At the ωB97M-V//r2SCAN+rVV10 level, TiBr4 adsorbed on silanol-terminated α-cristobalite SiO2(101), 4.9 single (non-geminal) silanols per nm² (molecular adsorption, coverage 0.61 nm⁻²) (remark: the same calculation in r2SCAN+rVV10 missed its lab check) shows an adsorption energy, negative when adsorption is favourable of -0.71 eV.

According to HSE06-D3//r2SCAN+rVV10, β-phase Si3N4(0001) with 6.0 OH and 6.0 NH per square nanometre and Si2H6 adsorbed on it (molecular adsorption, coverage 0.67 nm⁻²) (remark: not checked against measurements; the surface is metastable, as it has a lower form) has an adsorption energy, negative when adsorption is favourable of -0.46 eV.

At the ωB97M-V//r2SCAN+rVV10 level, pyrrole adsorbed on fluorinated α-Al2O3(0001), with 15.3 bridging F per nm² (coverage 0.73 per nm², intact) (remark: not checked against measurements) shows an adsorption energy, negative when adsorption is favourable of -0.37 eV.

At the RPBE-D3//r2SCAN+rVV10 level, PhSH adsorbed on amorphous HfO2 with 6.7 OH per nm² (molecular adsorption, coverage 0.84 nm⁻²) (remark: not checked against measurements; one small patch, and a learned potential made the glass) shows an adsorption energy, negative when adsorption is favourable of -0.98 eV.